DFT-r2SCAN run on iron monoaluminide (FeAl) [Pm-3m, No. 221], under uniaxial tension along [110], all other stress components relaxed (remark: a lower, probably false magnetic state was set aside; run without spin, though a magnetic state lies lower at the highest stress) finished: Fe-Al bond length (most elongated bond of this type) under a tensile strain of 0% = 2.459 Å, Fe-Al bond length (most elongated bond of this type) under a tensile strain of 1% = 2.472 Å, Fe-Al bond length (most elongated bond of this type) under a tensile strain of 2.5% = 2.491 Å, Fe-Al bond length (most elongated bond of this type) under a tensile strain of 5% = 2.525 Å